Formula & Space group & System & Theory & Remark & Conduction band minimum below the vacuum level [eV] & measured \\
\hline
beta-trigermanium tetranitride (0001) surface & - & 4.7 Å film & DFT (PBE) & - & 5.7 & - \\
ilmenite sodium metaniobate (10-11) surface & - & 17.9 Å film & HSE06+D3(BJ) & - & 2.3 & - \\
monoclinic ZnSiS$_3$ (010) surface & Cc, no. 9 & 22.2 Å film & DFT (PBE) & - & 4.2 & - \\
orthorhombic lanthanum scandium oxide (001) surface & Pnma, no. 62 & 11.4 Å film & DFT (PBE) & - & 1.8 & - \\
orthorhombic ordered CuGa$_{0.5}$Al$_{0.5}$O$_2$ (001) surface & Pnnm, no. 58 & 7.3 Å film & DFT (PBEsol) & - & 3.7 & - \\
hexagonal ordered Ge$_{0.75}$Si$_{0.25}$ (10-10) surface & P6$_3$mc, no. 186 & 10.2 Å film, hydrogen-capped & DFT-LDA & - & 3.8 & - \\
monoclinic RuPdGe$_2$ (100) surface & P2$_1$, no. 4 & 9.8 Å film & DFT (PBE) & - & 4.3 & - \\
rutile titanium(IV) oxide (100) surface & P4$_2$/mnm, no. 136 & 6.9 Å film & DFT (PBE) & - & 5.6 & TiO2 (rutile, P42/mnm): electron affinity = 3.9 eV (approximate) \\
tetragonal hafnium(IV) oxide (100) surface & - & 7.2 Å film & DFT-LDA & - & 2.5 & HfO2 (phase not stated): electron affinity = 2.7 eV \\
CaF2 & Pnma & (010) surface, 5.5 Å film & DFT (PBE) & - & 1.8 & - \\
rhombohedral silver hydrogen difluoride (AgHF$_2$) & R-3m, no. 166 & (11-20)-oriented surface, 5.6 Å film & DFT (PBE) & - & 3.8 & - \\
rhombohedral BiSbSTe$_2$ & R3m, no. 160 & nanosheet, 3 layers & HSE03 & doubtful & 6.0 & - \\